When HfNb2WP4 in Pmm2 is calculated with HISS, the volume is 15.6 Å³ per atom. When Zr2AlSi2 in Immm is calculated with r2SCAN+SOC, the volume is 17.2 Å³ per atom. When Cs3OI in Pm-3m is calculated with HISS+SOC, the volume is 39.9 Å³ per atom. When zinc-blende Si0.5Ge0.5 ((111) plane strained biaxially by +2.4%) is calculated with PBEsol, the volume is 22.1 Å³ per atom. When Pb2SnMgSe4 in Pm is calculated with r2SCAN, the volume is 31.8 Å³ per atom. When InGa3P2As2 in P3m1 (under 4 GPa pressure) is calculated with optB88-vdW, the volume is 22.7 Å³ per atom. When Nb2W5 in R-3m is calculated with rev-vdW-DF2, the volume is 16.5 Å³ per atom. When Mg4AgCu in I422 is calculated with PBEsol, the volume is 18.9 Å³ per atom. We ran HSE06 on In2Ga4AsP3Sb2 in C2 and found that its volume is 25.2 Å³ per atom. When Ga4As3Bi in Amm2 is calculated with PBEsol, the volume is 24.8 Å³ per atom. When gallium(I) bromide in C2/m is calculated with PET-OMAD-S+D3(BJ) (machine-learned potential), the volume is 29.3 Å³ per atom. When GeBi2Se4 in R-3m (under 0.5 GPa pressure) is calculated with LDA, the volume is 25.2 Å³ per atom.